Calculated properties

Within DFT-r2SCAN, the F-decorated V_As near the interface between Al2O3 and cation-terminated In0.5Ga0.5As(001) (7.9 Å inside In0.5Ga0.5As from interface 1, the cation-terminated top In0.5Ga0.5As (001) surface capped by Al2O3) (remark: one site in one model; not checked against measurements) is found to have a binding energy of F relative to an interstitial F 6.6 Å into the In0.5Ga0.5As, EF at the VBM of In0.5Ga0.5As (positive = bound) of 1.75 eV, a binding energy of F (positive for bound) referenced to the F interstitial 6.6 Å deep in In0.5Ga0.5As, EF at midgap of In0.5Ga0.5As of 1.66 eV and an E_bind(F) w.r.t. F_i 6.6 Å into In0.5Ga0.5As, positive if bound, EF at CBM(In0.5Ga0.5As) of 1.66 eV.